DFT-r2SCAN predicts that Ni2Pd5Se4 in P21212 (remark: the magnetic order is undecided) has a magnetic moment per atom of 0.06 μB/atom. DFT-r2SCAN predicts that rhombohedral Mn3Ge2Sb8 in R-3, no. 148 has a magnetic moment per atom of 0.84 μB/atom. r2SCAN+U gives FeSc2GaO6 in Pna21 a magnetic moment per atom of 0.00 μB/atom. DFT-r2SCAN predicts that orthorhombic SrTiInSi2 in Pnma, no. 62 has a magnetic moment per atom of 0.00 μB/atom. DFT-r2SCAN gives monoclinic HgAs2S4 in P21/c, no. 14 a magnetic moment per atom of 0.00 μB/atom. DFT-HSE06 gives trigonal In5Al7O18 in P-31m, no. 162 a magnetic moment per atom of 0.00 μB/atom. DFT-HSE06 gives B-phase VO2 (remark: the magnetic order is undecided) a magnetic moment per atom of 0.00 μB/atom. DFT-r2SCAN gives monoclinic CaAl5P3 in P21/m, no. 11 a magnetic moment per atom of 0.00 μB/atom.